DFT results

| Formula | Symmetry | System | Theory | Remark | Result |
|---|---|---|---|---|---|
| WZrCu6S8 | F-43m | - | r2SCAN | signs depend on the cell's orientation | d14 6.3 pC/N |
| RhBiS | P2_13 | 600 K | r2SCAN | - | lattice thermal conductivity 10 W m-1 K-1; kL (no isotope scattering) 10 W m-1 K-1; lattice contribution to the thermal conductivity with 100 nm grains 4.3 W m-1 K-1; thermal diffusivity of the lattice 5.0 mm²/s; isochoric heat capacity Cv 2.06 MJ/(m³ K); heat-capacity-weighted mean anharmonic linewidth relative to frequency (%) 1.3 |
| CrSr2O5 | C2/m | - | r2SCAN | has imaginary modes | electronic dielectric constant 3.77; refractive index n 1.94; birefringence magnitude 0.082; below-gap reflectance 0.102; αel 14.8 Å³ per formula unit; maximum polar LO phonon wavenumber 993 cm⁻¹ |
| ZnMnSe2 | P3m1 | at 300 K | r2SCAN | - | lattice thermal conductivity 11 W m-1 K-1; kL (no isotope scattering) 11 W m-1 K-1; lattice contribution to the thermal conductivity with 100 nm grains 5.5 W m-1 K-1; thermal diffusivity of the lattice 6.4 mm²/s; isochoric heat capacity Cv 1.65 MJ/(m³ K); heat-capacity-weighted mean anharmonic linewidth relative to frequency (%) 1.2 |
| sidorenkite (sodium manganese carbonophosphate) | - | - | r²SCAN+U | - | Na-projected mean phonon frequency 184 cm⁻¹; Mn-projected mean phonon frequency 193 cm⁻¹; C-projected mean phonon frequency 1006 cm⁻¹; P-projected mean phonon frequency 641 cm⁻¹; O-projected mean phonon frequency 487 cm⁻¹ |
| SrAg2SnS4 | I222 | - | r2SCAN | signs depend on the cell's orientation | d14 -9.6 pC/N; d25 -3.1 pC/N; d36 -0.1 pC/N |
| Mg2SiSe4 | I-42m | - | r²SCAN and r²SCAN+rVV10 | - | largest linear electro-optic coefficient 1.71 pm/V; maximum electro-optic figure of merit n³r 17.0 pm/V; max. EO figure of merit n³r/εr (εr parallel to the field) 2.42 pm/V |
| ordered Cd0.2Zn0.8O | I-4m2 | holes in the valence band | r²SCAN + SOC | The undoped crystal's own electrons and holes change the coefficient by 10 μV/K or more up to 10¹⁸ per cm³ at 600 K and up to 10¹⁹ at 900 K, and the second set's often at heavier doping and lower temperature too. Those values, of which some even have their sign reversed, hang on the gap, and on giving electrons and holes the same relaxation time. r2SCAN usually makes a gap too narrow. HSE06 gives these bands a gap of 1.88 eV | 600 K Seebeck coefficient when doped to 1e+18 carriers per cubic centimeter 708 μV/K; 600 K Seebeck coefficient when doped to 1e+19 carriers per cubic centimeter 566 μV/K; 600 K Seebeck coefficient when doped to 1e+20 carriers per cubic centimeter 370 μV/K; 600 K Seebeck coefficient when doped to 1e+21 carriers per cubic centimeter 181 μV/K |
| ordered Hf0.75Ti0.25O2 | I-42m | - | r2SCAN | signs depend on the cell's orientation | lattice-mediated part of the Pockels coefficient r41 -1.40 pm/V; lattice-mediated part of the Pockels coefficient r63 0.39 pm/V |
| Ga2AuAgO4 | P-6m2 | - | r2SCAN | - | E_form -1.38 eV/atom |
| hexagonal silver nickel oxide | P6_3/mmc | - | PBEsol | - | majority-spin plasma energy 2.6 eV; majority-spin density of states at the Fermi level 0.40 per eV per atom; λep for majority-spin carriers 2.02; transport e-ph coupling strength of majority-spin electrons 1.97; minority-spin plasma energy 2.0 eV; Fermi-level DOS of minority-spin electrons 0.11 per eV per atom |
| 2H-MoS2 | P63/mmc | holes | r²SCAN + SOC | The undoped crystal's own electrons and holes change the coefficient by 10 μV/K or more up to 10¹⁸ per cm³ at 900 K, and the second set's often at heavier doping and lower temperature too. Those values hang on the gap, and on giving electrons and holes the same relaxation time. r2SCAN usually makes a gap too narrow. HSE06 gives these bands a gap of 1.46 eV | maximum S²σ/τ at room temperature 3.7 ×10¹⁰ W/(m K² s); maximum S²σ/τ at 600 K 11 ×10¹⁰ W/(m K² s); maximum S²σ/τ at 900 K 19 ×10¹⁰ W/(m K² s) |